DFT results

Within HSE06 hybrid DFT, Pt on Mg's site in MgO in Fm-3m (charge +1, spin 1/2, about D4h symmetry, nucleus: Pt with 6 O at 2.06 to 2.26 Å, part of the defect and with the most spin) (remark: transition-metal guests' couplings missed their lab check; the orbital term is left out, and may be large) is found to have an anisotropic ¹⁹⁵Pt hyperfine coupling constant b (A∥ = a + 2b) of 241 MHz.

Within DD-PBE0 on HSE06 geometries, a substitutional Pt dopant in diamond (C) (charge +1, spin 1/2, about C3v symmetry, nucleus: Pt with 7 C at 1.86 to 2.52 Å, part of the defect, 1.86 Å from the atom with the most spin) (remark: transition-metal guests' couplings missed their lab check; the orbital term is left out, and may be large) is found to have an anisotropic ¹⁹⁵Pt hyperfine coupling constant b (A∥ = a + 2b) of 582 MHz.